Q: What does r2SCAN give for tetragonal SnAg₂NiTe₄ [No. 121]?
A: The density is 6.199 g/cc, the mean distance to the closest neighbouring atom is 2.588 Å, the lattice constant a is 6.109 Å, the c is 12.97 Å and the mean bond length between the Ni site and its 4 nearest neighbours is 2.468 Å.

Task: estimate the r2SCAN result for orthorhombic RuW₄Ta [No. 35].
Answer: density 17.78 g/cc, mean distance to the closest neighbouring atom 2.695 Å, lattice constant a 3.175 Å, length of lattice vector b 4.507 Å, c 13.28 Å and mean bond length between the Ru site and its 8 nearest neighbours 2.713 Å